Simulation summary

Compound & Symmetry & System & Functional & Remark & Result \\
\hline
reaction N$_2$* → 2 N* on Si-terminated NbSi$_2$(10$\bar{1}$2) & - & - & r2SCAN+rVV10//rev-vdW-DF2 & the same calculation in rev-vdW-DF2 missed its lab check & E$_{TS}$ − E$_{IS}$, with the adsorbed reactant as initial state 0.68 eV; E$_{TS}$ relative to the gas-phase reactant 0.23 eV \\
PtAl$_2$ (100) & Fm$\bar{3}$m & fluorite-type structure, 17.7 Å slab, relaxed in the 1×1 cell, cut between atomic planes 1.47 Å apart, with Pt outermost on one side and Al on the other, on the side cut with Al outermost, for the outermost Al atom & r2SCAN & - & outward displacement from the ideal bulk position -0.08 Å; in-plane displacement from the bulk position 0.00 Å; q$_{Bader}$ 1.28 e; d$_{min}$(Al-Pt) 2.451 Å \\
amorphous InGaZnO$_4$ with 6.9 OH/nm² & - & reaction O-SiH3* + H2O → O-SiH2(OH)* + H2 (co-reactant's ligand exchange; following O-H* + SiH3(NiPr2) → O-SiH3* + HNiPr2; the grafted Si is bonded to one O of the surface), periodic surface cell, 1.16 nm² & r2SCAN+rVV10 & not checked against measurements; one patch of a glass that a learned potential made & pre-reaction adsorption energy, negative when bound -1.13 eV; energy of the separated products relative to the separated reactants -1.33 eV; E$_{rxn}$ at the most stable site found (separated products vs. separated reactants) -1.41 eV; reaction energy ΔE, separated reactants → adsorbed products (before desorption) -1.39 eV; desorption energy of the gaseous product 0.06 eV \\
ZrSi$_2$ & Cmcm & off-center substitutional O at the Si site, Si (4c), 1NN: Si, 2.39 Å & PBEsol & not checked against measurements & E$_f$ − E$_f$,min for O sites, Zr-rich limit bounded by zero native defect formation energy 0.00 eV; E$_f$ − E$_f$,min for O sites, Si-rich limit bounded by zero native defect formation energy 1.32 eV; E$_f$ − E$_f$,min for O sites at mid-range chemical potentials 0.00 eV \\
*SiH$_2$F → *SiHF + *H over Ir(111) & - & - & r2SCAN+rVV10//rev-vdW-DF2 & the same calculation in rev-vdW-DF2 missed its lab check; the saddle is mainly another motion than the bond's breaking & E$_{TS}$ − E$_{IS}$, with the adsorbed reactant as initial state 0.01 eV \\
AlTi4N3 & P63/mmc & r2SCAN structure & HSE06 & - & areal ballistic conductance for transport normal to the (0001) plane 0.132 ×10¹⁵ S/m²; areal ballistic conductance for transport normal to the (10$\bar{1}$0) plane 0.140 ×10¹⁵ S/m²; areal ballistic conductance for transport normal to the (11$\bar{2}$0) plane 0.141 ×10¹⁵ S/m²; areal ballistic conductance for transport normal to the (10$\bar{1}$1) plane 0.141 ×10¹⁵ S/m² \\
amorphous In-Ga-Zn oxide (In:Ga:Zn = 1:1:2) & - & O atom (bonded to 2 In and 1 Ga at 1.89 to 2.11 Å), defect-free, quenched sample 3 & r2SCAN with semicore states & such values missed their lab check; a learned potential made the glass & ¹⁷O quadrupolar coupling constant C_Q 5.53 MHz \\
gas-phase electron-impact dissociative ionization e + MoOI$_2$ → MoI$_2$⁺ + O + 2e & - & - & PBE0-D3(BJ)//ωB97X-D3(BJ) & not checked against measurements & minimum energy thermochemically required for the reaction at 0 K 14.48 eV \\
amorphous In-Ga-Zn oxide (In:Ga:Zn = 4:2:3) & - & O atom (neighbours Zn at 2.01 Å (which has 5 O), In at 2.11 Å (5 O), In at 2.12 Å (5 O), Ga at 2.15 Å (5 O); 2.77 Å from the defect) at an O vacancy (charge +2; the missing O was bonded to 2 In and 1 Ga; nearest metals In at 2.3 Å, In at 2.3 Å, Ga at 2.4 Å, Zn at 2.6 Å and Zn at 3.4 Å) & r2SCAN ΔSCF & not checked against measurements; a learned potential made the glass; without the cell's charged background, about 0.2 eV higher per unit of positive charge & O 1s core-level binding energy shift relative to the O average in the defect-free film 0.27 eV \\
Ge & Fd$\bar{3}$m & under [110] uniaxial compressive stress & r2SCAN & - & ΔV/V$_0$ at a compressive strain of 12% -7.3 %; ΔV/V$_0$ at a compressive strain of 14% -8.3 %; ΔV/V$_0$ at a compressive strain of 15% -8.5 %; ΔV/V$_0$ at a compressive strain of 15.5% -8.4 %; ΔV/V$_0$ at a compressive strain of 16% -7.8 % \\
an isolated pair of neutral Ag and Cd atoms & - & lowest electronic state found & scalar-relativistic r2SCAN & - & HOMO level at 1.4 Å separation -3.59 eV; HOMO level at 1.5 Å separation -3.72 eV; HOMO level at 1.6 Å separation -3.80 eV; HOMO level at 1.8 Å separation -3.93 eV; HOMO level at 2 Å separation -4.04 eV; HOMO level at 2.2 Å separation -4.13 eV \\
H$_3$PO$_4$-induced Si–C bond scission in SiF$_3$–CH$_3$ (low-k OSG cluster model) in water & - & plus 3 explicit H2O, etchant conc. 1 M, proceeding associatively & LC-ωPBE-D3(BJ)/SMD//B3LYP-D4 & this method missed its lab check; the change with temperature is unreliable & log10 of the Eyring rate constant per bond (s⁻¹) at 80 °C and 1 M etchant -12.3; log10 of the Eyring rate constant per bond (s⁻¹) at 160 °C and 1 M etchant -9.6 \\
surface reaction CH$_3$CC(ads) → CH$_2$CC(ads) + H(ads) on ScSi(010) with mixed Sc/Si termination (c < a < b) & - & - & rev-vdW-DF2 & this method missed its lab check & E$_{TS}$ − E$_{IS}$, with the adsorbed reactant as initial state 0.82 eV \\
hydroxylated MgO(111) at a bridging OH density of 13.1 nm⁻² & - & reaction O-H* + Hf(NMe2)4 → O-Hf(NMe2)3* + HNMe2 (first ligand exchange), periodic surface cell, 0.91 nm² & rev-vdW-DF2//r2SCAN+rVV10 & r2SCAN+rVV10 missed its lab check on barriers; crowded by its periodic images & energy barrier measured from the adsorbed state 0.28 eV; saddle-point energy relative to the separated reactants -0.55 eV; reverse activation energy from the adsorbed products 1.11 eV \\
CdTe & F-43m & Mg on Cd's site at the coherent twin boundary on (111), a rotation twin, charge 0 & r2SCAN & not checked against measurements & E$_{seg}$ at the site nearest the fault plane, negative for binding -0.002 eV; E$_{seg}$ at the most stable site near the fault, negative for binding -0.003 eV; Δγ per 1% of sites (dilute random solution estimate) -0.1 mJ/m² \\
a shorted capacitor of tetragonal (P4mm) PbTiO3 (001) between RuO2-ended SrRuO3(001) electrodes & - & 21 cation planes thick, ending in PbO, cubic perovskite SrRuO3 strained to fit the film, abrupt single-domain model & r2SCAN+rVV10 & the same calculation in HSE06 missed its lab check; carriers spilled into the film in r2SCAN+rVV10, so barriers and fields reflect a pinned band edge, not the interface & φ$_{Bn}$ at the interface where P points from the electrode into the film 1.38 eV; electron Schottky barrier height with polarization pointing toward the interface -0.03 eV; hole Schottky barrier height with polarization pointing away from the interface 0.62 eV; hole Schottky barrier height with polarization pointing toward the interface 2.03 eV \\